{"formula": "one Sc atom on a free-standing octahedral (1T) PtS₂ monolayer missing one S atom from the upper face and a nearest S atom from the lower face", "xc": "HSE06+rVV10 on r2SCAN+rVV10 geometries", "remark": "not checked against measurements; the empty opening is metastable; a trap on the path costs more to leave; leaving the opening costs more", "energy barrier for passing through the monolayer from the landing site [eV]": 0.34}
{"formula": "As dangling bond (back-bonded to two Ga) near the Al₂O₃/As-terminated GaAs(001) interface", "case": "0.7 Å into the GaAs from interface 1, the upper As-terminated (001) face of GaAs against Al2O3, total charge +1, reaction: As-H + H in a bond of the channel → bare As + H2", "xc": "r2SCAN + harmonic transition-state theory", "remark": "one path at one site in one model; the bonds that change differ from those named; only one step of a longer route, starting from an intermediate; a lower spin state wasn't relaxed; only H's modes are counted, with one too many at the saddle; no tunnelling; not checked against measurements", "KIE (kH/kD) of the reverse reaction at 125 °C": 2.4, "KIE (kH/kD) of the reverse reaction at 400 °C": 1.8}
{"formula": "dissociation of adsorbed AlCl₄ into AlCl₃* and Cl* on Al-terminated ZrAl₃(110) (D0₂₃ structure)", "xc": "RPBE//rev-vdW-DF2", "remark": "this method puts whole depositions too far uphill", "ΔrE for separately adsorbed species [eV]": -0.58}
{"formula": "zinc-blende ZnS", "sg": "F-43m", "case": "Sn migration by the vacancy mechanism, path: the lowest for long-range travel, on Zn's site, paired with a vacancy of Zn, charge 0", "xc": "HSE06", "remark": "a rival form or path lies close; not checked against measurements", "lowest principal value of the elastic dipole difference, saddle point minus orientation-averaged ground state (positive = expansive) [eV]": -1.2, "ΔP2 (ΔP1 ≤ ΔP2 ≤ ΔP3), principal values of the saddle-point elastic dipole minus the orientation-averaged ground-state dipole, positive = expansive [eV]": 3.1, "largest eigenvalue of ΔPij = Pij(saddle) − ⟨Pij(ground state)⟩ averaged over orientations (positive for lattice expansion) [eV]": 5.0}
{"formula": "perovskite SrZrO₃ supercell of 8 formula units with 2 Zr replaced by Sc and 1 O removed", "case": "lowest arrangement found, stress-free, space group Pm, pseudocubic axes a ≤ b ≤ c", "xc": "PBEsol", "remark": "not checked against measurements; includes local shifts around the defects", "average a-axis polar displacement of zirconium atoms [Å]": 0.000, "mean polar off-centring of zirconium along the b axis [Å]": 0.022, "mean Zr polar displacement along the c axis [Å]": 0.017}
{"formula": "AlN", "sg": "F-43m", "case": "Bi_N at the (111) intrinsic stacking fault, charge 0", "xc": "HSE06 on r2SCAN geometries (VASP)", "remark": "not checked against measurements", "E_seg at the site nearest the fault plane, negative for binding [eV]": 0.359, "E_seg at the most stable site near the fault, negative for binding [eV]": -0.165}
{"formula": "ordered Hf₀.₅Zr₀.₅O₂", "sg": "Pc", "case": "Ta-on-Hf substitution paired with a Ga-on-Hf substitution (Ta_Hf–Ga_Hf), an ordered alloy, in its lowest form at each charge", "xc": "HSE06", "remark": "not checked against measurements", "relaxation volume in charge state -2 with the Fermi level at the valence band maximum [Å³]": 4.9, "relaxation volume for q = -2, EF at the CBM [Å³]": 1.4, "dE_f/dε_∥ ((001) biaxial strain, tension positive, charge state -2, EF = E_VBM) [meV/%]": -202, "slope of defect formation energy vs. tensile strain, uniaxial stress along [100], charge -2, Fermi level at the valence band edge [meV/%]": -93}
{"formula": "hydroxylated hexagonal La₂O₃(0001) (10.0 OH nm⁻²)", "case": "reaction O-H* + O-Ta(NtBu)(NEt2)2* → (O)2Ta(NtBu)(NEt2)* + HNEt2 (later ligand exchange; following O-H* + Ta(NtBu)(NEt2)3 → O-Ta(NtBu)(NEt2)2* + HNEt2; the grafted Ta is bonded to one O and one OH of the surface), 1.20 nm² cell", "xc": "rev-vdW-DF2//r2SCAN+rVV10", "remark": "r2SCAN+rVV10 missed its lab check on barriers; may be largely strain; other bonds change too", "reaction barrier [eV]": 0.39, "backward barrier from the adsorbed products [eV]": 0.25}
{"formula": "HCl-induced Zr–N bond rupture in the oxidized zirconium nitride surface model ZrF₃-NH₂ under aqueous conditions", "case": "3 further explicit waters, etchant at 1 mol/L, its parts already together, a path on which the metal first binds the new group", "xc": "ωB97M-V/C-PCM//B3LYP-D4", "remark": "this method missed its lab check; the change with temperature is unreliable; the metal has fewer neighbors than in many solids, so may react far more easily than its film; the metal may hold too few waters; ωB97M-V's barriers on metals are below measured ones", "lg(k/s⁻¹) per bond from Eyring theory at 80 °C and c(preassociated etchant) = 1 mol/L": 7.1}
{"formula": "the reaction SiH4* → SiH3* + H* on Ir(111) precovered with 1.9 acac per nm²", "case": "1.61 nm² cell, acac: acetylacetonate", "xc": "r2SCAN+rVV10//rev-vdW-DF2", "remark": "the same calculation in rev-vdW-DF2 missed its lab check on clean surfaces' barriers; a bond is so stretched that an adsorbate may be little more than its pieces; the path may rise further; only an estimate, as no saddle converged", "reverse reaction barrier with respect to separately adsorbed products [eV]": 2.89}
{"formula": "monoclinic O₂Zr", "case": "Ti-on-Zr substitution paired with a Si-on-Zr substitution (Ti_Zr–Si_Zr), charge 0, atom: Si with 4 O at 1.64 to 1.71 Å and 1 Ti at 2.87 Å, part of the defect", "xc": "r2SCAN ΔSCF", "remark": "such values missed their lab check; the frozen core may make Si's shifts 10 to 20% too large", "Si 2p core-level shift with respect to Si_Zr in the 0 charge state [eV]": -0.09, "initial-state component of the Si 2p XPS chemical shift, referenced to silicon substituting for zirconium in the 0 charge state [eV]": -0.07, "final-state component of the Si 2p CLS (vs. Si_Zr with q = 0) [eV]": -0.02}
{"formula": "NTi", "sg": "Fm-3m", "case": "interstitial Cr diffusion", "xc": "RPBE on r2SCAN geometries", "remark": "not checked against measurements", "migration energy for three-dimensional diffusion [eV]": 0.60, "solution energy at the highest saddle point, relative to bulk Cr [eV]": 7.81}
{"formula": "beta-CSi", "case": "C-on-Si antisite defect paired with an Al-on-Si substitution (C_Si–Al_Si), in its lowest form at each charge", "xc": "DD-r2SCAN", "remark": "not checked against measurements", "lowest diagonal component of the elastic dipole tensor in its principal axes, for charge state -1 and a Fermi level at the valence band edge (positive if it swells the crystal) [eV]": -9.6, "median eigenvalue of Pij for q = -1 and EF = Ev (positive = lattice expansion) [eV]": -8.9, "largest principal value of the elastic dipole tensor in charge state -1 with the Fermi level at the VBM (positive for lattice expansion) [eV]": -7.5}
{"formula": "W(110) with half a monolayer of O adsorbed at three-fold hollows in a (2×1) pattern", "case": "surface W atom (bonded to O and 10 W, and to O and Mo of the adsorbate; 1.2 Å below the adsorbate-free surface's top heavy atom) beside reacted MoO2Cl2 (split into ClMoO2 (on W) and Cl (on W)), coverage 0.88 per nm²", "xc": "PBEsol ΔSCF on r2SCAN+rVV10 geometries", "remark": "its lab check passed, but had no case like this; other products may be lower", "W 4f7/2 BE (vs. EF, one-point calibration to experiment) [eV]": 31.48, "W 4f7/2 binding energy shift relative to the substrate peak [eV]": 0.08}
{"formula": "amorphous In-Ga-Zn oxide (In:Ga:Zn = 1:4:1)", "case": "Ga atom (bonded to 4 O and 1 H; to 4 O without the defect; 1.84 Å from the defect) at an O vacancy holding two H (charge 0; as two H on metals; the missing O was bonded to 1 In, 1 Ga and 2 Zn; nearest metals Zn at 1.9 Å, Zn at 2.0 Å, In at 2.2 Å, Ga at 2.3 Å and Ga at 3.6 Å)", "xc": "r2SCAN", "remark": "such values missed their lab check; a learned potential made the glass; includes a lasting rearrangement of the glass", "⁷¹Ga quadrupole coupling constant (C_Q) [MHz]": -13.6, "electric field gradient asymmetry parameter": 0.54}
{"formula": "the reaction Al(CH3)Cl2* → AlCl2* + CH3* on Co(0001)", "xc": "r2SCAN+rVV10//rev-vdW-DF2", "remark": "the same calculation in rev-vdW-DF2 missed its lab check; a bond is so stretched that an adsorbate may be little more than its pieces; the barrier may be far too high, as the path may not begin at the reactant's lowest pose; no saddle, as the path falls straight to the products", "E_max(proposed path) − E(adsorbed reactant) [eV]": 0.37}